First-principles data

[r2SCAN+rVV10] CuAsTe (C2/c, monoclinic), (111) facet: γ_surf = 0.48 J/m^2
[DFT (r2SCAN)] Be2PdO3 (P42/mmc, tetragonal), (101) facet: γ_surf = 1.29 J/m^2
[r2SCAN+rVV10] Ga2Ge3Se (I-4m2), (001) surface: γ_surf = 0.89 J/m^2
[DFT (r2SCAN)] Tl2Ca2O5 (Cmcm, orthorhombic), (001) facet: γ_surf = 0.96 J/m^2
[DFT (r2SCAN)] PaCoGe (F-43m, cubic), (210) facet, nonmagnetic calculation (remark: may be polar): γ_surf = 1.63 J/m^2
[DFT (r2SCAN)] ordered Sc0.125Ga0.875N (Cm, monoclinic), (001) facet, a different cut: γ_surf = 1.77 J/m^2
[r2SCAN+rVV10] HgZn4Te5 (P21), (10-1) surface: γ_surf = 0.35 J/m^2
[r2SCAN+rVV10] K2TlP7 (Cc), (100) surface: γ_surf = 0.31 J/m^2
[DFT (r2SCAN)] V2C (P-3m1), (01-13) surface: γ_surf = 3.04 J/m^2
[DFT (r2SCAN)] HfZrCu (Fmmm), (011) surface: γ_surf = 1.91 J/m^2
[DFT (r2SCAN)] BaPd3Sb4 (Cmcm, orthorhombic), (011) facet: γ_surf = 0.50 J/m^2
[DFT (r2SCAN)] wurtzite beryllium telluride (P63mc, hexagonal), (11-20) facet: γ_surf = 0.40 J/m^2
[DFT (r2SCAN)] Hg3FeS4 (Pmm2), (100) surface: γ_surf = 0.29 J/m^2
[DFT (r2SCAN)] Ba2Ru3O9 (I23, cubic), (100) facet: γ_surf = 0.96 J/m^2
[DFT (r2SCAN)] Mg2Al3Si5 (Pm, monoclinic), (11-1) facet: γ_surf = 0.70 J/m^2
[DFT (r2SCAN)] vanadium(IV) oxide (VO2) (I4/m, tetragonal), (210) facet: γ_surf = 0.50 J/m^2
[r2SCAN+rVV10] CdSnAsP (I212121), (001) surface, another cut (remark: may be polar): γ_surf = 1.10 J/m^2
[DFT (r2SCAN)] AgIn(SeO4)2 (C2/m, monoclinic), (10-1) facet: γ_surf = 0.37 J/m^2
[DFT (r2SCAN)] Ta3Re (P4/mmm, tetragonal), (103) facet: γ_surf = 3.14 J/m^2
[DFT (r2SCAN)] PmCu2BS4 (P3121, trigonal), (01-18) facet: γ_surf = 0.66 J/m^2
[DFT (r2SCAN)] AlSi7C7N (R3m, rhombohedral), (10-11) facet (remark: may be polar): γ_surf = 3.63 J/m^2
[DFT (r2SCAN)] NaAl(CN2)2 (Pbcn), (021) surface: γ_surf = 0.57 J/m^2
[DFT (r2SCAN)] tellurium(IV) oxide (TeO2) (Pbcn, orthorhombic), (210) facet: γ_surf = 0.20 J/m^2
[DFT (r2SCAN)] NaLaCo4P4 (P4/mmm), (001) surface: γ_surf = 0.55 J/m^2